Computed values

[r2SCAN+rVV10] WS2 (P63/mmc), 2H polytype, in shear on (0001) along [2-1-10], other stresses relaxed: length of the most stretched W–S bond at 7.9% shear strain = 2.408 Å, length of the most stretched W–S bond at 8.8% shear strain = 2.408 Å, length of the most stretched W–S bond at 10.5% shear strain = 2.407 Å